Simulation summary

With DFT (LDA), we obtain for a (100)-oriented orthorhombic PtNiSi2 surface (space group Pmn21) (5.3 Å film) a density of states N(E) averaged over approximately EF ± 0.2 eV of 0.450 states/eV per atom.
With PET-OMat-S (machine-learned potential), we obtain for a sheet of Zr2Ti2Te5Se3 a ΔEf of -0.94 eV/atom.
As measured, HfO2 (phase not stated) has a density of 10 g/cm³. Calculations on HfO2 (space group Pca21) with DFT (PBEsol) yield a cell length a of 5.228 angstrom, a cell length b of 5.017 angstrom, a length of lattice vector c of 5.041 angstrom, a mass density of 10.57 g/cm³, a mean NN distance of 2.059 angstrom and a shortest interatomic contact of 2.030 angstrom.
Calculations on a two-dimensional crystal of trigonal ordered InSe0.5S0.5 (space group P3m1) (4 layers) with PBE+D3(BJ) yield a theoretical minimum direct energy gap of 0.881 eV.